Calculated properties

1. orthorhombic Cs$_2$(HF)(HF$_2$)Cl (#42): r²SCAN shifted to the HSE06 gap refractive index along the a axis at 589 nm 1.50, refractive index at 589 nm for light polarized along b 1.51, n (E ∥ c, λ = 589 nm) 1.52
2. tetragonal SrRhGa intermetallic (#129): r²SCAN volume per atom 23.9 A^3/atom